Simulation summary

reaction Ru(acac)* → Ru(CH3C(O)CHC(CH2)O)* + H* on Ru(10-11), acac: acetylacetonate; rev-vdW-DF2 (remark: this method puts whole depositions too far uphill; close to its periodic image, so may depend on the cell's size); reaction energy at infinite separation of the adsorbed species -0.56 eV
adsorbate reaction H₂* + I* ⟶ HI* + H* on the (111) surface of molybdenum; r2SCAN+rVV10//rev-vdW-DF2 (remark: not checked against measurements); reaction energy at infinite separation of the adsorbed species 1.62 eV